Computed values

formula  symmetry  method  formation energy [eV per atom]
CsCuZnSe2  Cmme, #67  r²SCAN+rVV10  -0.85
VPdPt  Imm2  r2SCAN meta-GGA  -0.49